DD-PBE0 on HSE06 geometries gives Os_{Si} in alpha-quartz O₂Si in P3₂21, #154 (charge +1, spin 1/2, about C2 symmetry, nucleus: Os with 4 O at 1.80 to 1.83 Å, part of the defect and with the most spin) (remark: transition-metal guests' couplings missed their lab check; the orbital term is left out, and may be large; the isotropic part lacks core polarization) a dipolar hyperfine coupling constant T of ¹⁸⁹Os (A_∥ = A_iso + 2T) of -74.1 MHz.